DFT results

Compound & Space group & Case & Theory & Result \\
\hline
MoZr$_3$N$_4$ & P$\bar{6}$m2 & lattice fixed to that of HfZr$_3$N$_4$ & DFT-PBEsol & density of states within about 0.2 eV of the Fermi level 0.580 states/eV per atom \\
ZrTiC & R3m & - & DFT-PBEsol & density of states within about 0.2 eV of the Fermi level 0.528 states/eV per atom; mean Fermi velocity 3.301 10⁵ m/s \\
TaMo$_2$ & I4/mmm & - & DFT-PBEsol & density of states within about 0.2 eV of the Fermi level 0.429 states/eV per atom; mean Fermi velocity 7.965 10⁵ m/s; Drude plasma energy (mean over directions) 7.143 eV; Drude plasma energy (in the basal plane) 7.365 eV; Drude plasma energy (along c) 6.676 eV; resistivity times mean free path, ρλ (mean over directions) 8.757 10⁻¹⁶ Ω m² \\
TaNbSi & P3m1 & - & DFT-PBEsol & density of states within about 0.2 eV of the Fermi level 0.485 states/eV per atom; mean Fermi velocity 5.387 10⁵ m/s; shear modulus (Hill average) 38.64 GPa; Young's modulus (Hill average) 107.8 GPa; elastic constant C11 217.7 GPa; elastic constant C12 123.6 GPa \\